First-principles data

crystal, space group, case, functional, result, lab value
Si20C3, Pm-3n, -, HSE06, theoretical energy gap 0.4 eV, -
SrCu2Ge2 (strontium copper germanide), I4/mmm, -, r2SCAN+rVV10, atomic volume 18 Å³/atom, -
Lu3SiSe2, P-3m1, spin-orbit: if heavy, "the Boltzmann equation for a metal (on r2SCAN's electron-phonon coupling, with PBEsol's spin-orbit correction)", "phonon-limited electrical resistivity at room temperature 24.67 uOhm cm; lowest principal value of ρe-ph at room temperature from r2SCAN with any correction for spin-orbit interaction 23.69 uOhm cm; ρ_max/ρ_min over directions (r2SCAN, SOC-corrected where applicable) 1.06; electronic mean free path ℓ at room temperature from r²SCAN, with any spin–orbit coupling correction included 8.5 nm; Drude relaxation time at room temperature (r2SCAN, with any spin-orbit correction) 10.4 fs; r2SCAN square-wire resistivity ρ (w = 8 nm, T = 300 K, any SOC correction included) 52.1 uOhm cm", -
La2Ge3Te5Se5, Pmn21, -, vdW-DF3-opt2, volumetric mass density 6.12 g/cm³; decomposition energy (negative if stable) 41 meV/atom; D(EF) 0.17 per eV per atom, -
HfTaC2, R-3m, -, r²SCAN, intermediate-to-maximum principal plasma frequency ratio 0.96; planar-surface αs 44 %; visible light transmittance of a film 10 nm thick 59 %; plasmonic quality factor −ε1/ε2 at 633 nm 0.04; power reflection coefficient at 633 nm 32 %; variation of reflectance R with polarisation at 633 nm 1 points, -
ZnAlON, R3m, "temperature: 300, grain: 20", "Boltzmann equation in PET-MAD, on a structure that the potential relaxed and DFT didn't", "orientationally averaged κph at room temperature from the BTE with MLIP force constants 56.11 W/(m·K); lattice thermal conductivity (LTC) along the highest-LTC direction, MLFF-based BTE, 300 K 59.84 W/(m·K); min. principal κL (300 K, BTE, MLIP) 48.65 W/(m·K); lattice thermal conductivity anisotropy ratio κ_max/κ_min at room temperature (BTE, machine-learned potential) 1.23; MLIP-BTE average κ_lat at room temperature with no isotope scattering 61.79 W/(m·K); avg. phonon linewidth/frequency (300 K, BTE, ML potential) 0.52 %", -
(BF3)(SOClF)(CF4)2, P1, (101) face, r2SCAN+D4, specific surface energy 0.1 J/m², -
Na4ReO5, P-1, -, r²SCAN, formation energy per atom -1.9 eV per atom, -
ZnAl3ZrN5 (zinc aluminum zirconium nitride), R3m, temperature: 300, HSE06, "lattice thermal conductivity along the c axis at room temperature (BTE, HSE06) 10.06 W/(m·K)", -
ScMoC2 (scandium molybdenum carbide), R-3m, -, r²SCAN, atomic volume 11 Å³/atom, -
YC, Cm, -, r²SCAN, largest local moment 0.02 μ_B; saturation magnetisation μ_0M_s 0.03 T; abs(P(EF)) 21 %, -
GeSb4SiO7(BO3)2, P1, (010) surface, r²SCAN, specific surface energy 0.3 J/m², -
Sc4N3 (scandium nitride), C2/m, -, r²SCAN, magnetic moment 0.0 μ_B/atom, -
Sr3UO6 (tristrontium uranate), P2_1/c, -, r2SCAN+U, magnetic moment 0.0 μ_B/atom, -
NaZnGa3As2Se2, P3m1, -, HSE06, theoretical energy gap 1.0 eV, -
KCaVO4, P-1, -, HSE06, formation energy per atom -2.7 eV per atom, -
LuSc5Au6Sb8 (lutetium scandium gold antimonide), I-4, -, HSE06, theoretical energy gap 0.8 eV, -
CaB2O4, Pbcn, -, HSE06, theoretical minimum direct energy gap 7.38 eV, -
Zn3BeSi2O8, R3, -, r²SCAN, formation energy per atom -2.4 eV per atom, -
Zr5Mo, C2/m, spin-orbit: if heavy, isotropic Eliashberg theory in r2SCAN, superconducting transition temperature from isotropic Eliashberg theory 8.4 K, -
Sc3BC3, Cmcm, -, r²SCAN, formation energy per atom -0.7 eV per atom, -
GeS2, Pmc21, -, r2SCAN+rVV10, magnetic moment 0.0 μ_B/atom, -
LiSrAsO4, P31c, -, "r2SCAN, for one domain at 0 K", magnitude of d33 along [001] 0.8 pC/N, -
Mg2SiO4 (dimagnesium silicate), Cmc2_1, -, r²SCAN, "lattice thermal conductivity along the a axis at room temperature from the Boltzmann transport equation with r2SCAN 14.03 W/(m·K); κL along b at room temperature (r2SCAN, phonon BTE) 6.77 W/(m·K); lattice thermal conductivity along [001] at room temperature obtained by solving the BTE with r2SCAN force constants 9.03 W/(m·K); mean free path above which phonons carry half of the heat at room temperature (Boltzmann transport, r²SCAN) 18.9 nm; isotopically pure average lattice thermal conductivity at room temperature (r2SCAN, BTE) 10.06 W/(m·K); four-phonon contribution to the total scattering rate of heat-carrying phonons at room temperature (BTE, r2SCAN) 8.3 %", "Mg2SiO4 (forsterite, Pnma): thermal conductivity 3.3 W/(m K) (ceramic), thermal conductivity 3 W/(m K) (ceramic, approximate typical value)"